Calculations on a 2D slab of CdZnCl₂Br₂ [Cm, No. 8] (2 monolayers) with LDA yield an electron affinity (EA) of 4.15 eV.

Calculations on a 2D slab of MoSeTe with PBEsol (remark: doubtful) yield an electron affinity (EA) of 4.81 eV.

Calculations on the (101̄0) surface of MgS (magnesium sulfide) [P6₃mc, No. 186] (film thickness 7.0 Å) with r2SCAN+rVV10 yield an electron affinity (EA) of 3.67 eV.

With PBE0@PBE, we obtain for the (112̄0) surface of NaYF₄ (sodium yttrium fluoride) [R3̄m, No. 166] (film thickness 5.9 Å) an electron affinity (EA) of 1.42 eV.

In the lab, PbS (Fm-3m) shows an electron affinity of 4.6 eV (300 K). Calculations on the (101̄0) surface of PbS (lead sulfide) [P6₃mc, No. 186] (film thickness 14.2 Å) with PW91 yield an electron affinity (EA) of 4.26 eV.

Calculations on a 2D slab of CdI2-type magnesium iodide (layer count 1) with LDA yield an electron affinity (EA) of 3.10 eV.

Calculations on the (11-20) surface of GeSiCSn [P3m1] (3.7 Å film) with PBE yield an electron affinity (EA) of 3.99 eV.

Calculations on the (112̄0) surface of LiCuCl₂ [P3m1, No. 156] (film thickness 3.9 Å) with PBE+D3 yield an electron affinity (EA) of 2.63 eV.